[DD-RSH-CAM] anatase TiO2, strained +3.38% in shear between [001] and [100]: calculated E_g (direct) = 4.954 eV; vs experimental value: unstrained TiO2 (anatase, I41/amd): smallest direct gap 3.5 eV
[AM05] K4Cd4As2BiSb (space group I4mm, tetragonal), -3.6% (110) biaxial strain: volume per atom = 28.4 Å³/atom
[DFT (r2SCAN)] Hf3ZrO8 (space group P-4m2, tetragonal), -3% biaxial strain in (110), no Poisson relaxation: calculated bandgap energy = 4.73 eV
[PET-MAD-S 1.6 (machine-learned potential)] CaC2-type YC2, strained +5.4% in shear between [100] and [001]: ΔE vs. the undeformed cell = 1.554 meV atom⁻¹, tangential stress = 0.716 GPa
[DFT (PBEsol)] Cd2MgS3 (space group Cc): G_VRH = 17.63 GPa, E_VRH = 48.19 GPa, Voigt-Reuss-Hill Poisson ratio ν_VRH = 0.367, polycrystalline longitudinal elastic wave velocity v_l = 4.589 km s⁻¹, polycrystalline shear wave velocity = 2.104 km s⁻¹
[hybrid DFT (HSE06)] hexagonal La2O3, strained +1.2% in shear between [0001] and [1-100]: m_e* = 1.00 mₑ
[DFT (PBEsol)] PtFePdNi (space group P2/m, monoclinic) (remark: without LO-TO splitting): highest Γ-point phonon frequency = 262 1/cm
[DFT (PBEsol)] Mg3GeS2Se2 (space group Cmmm, orthorhombic): volume per atom = 19.4 Å³/atom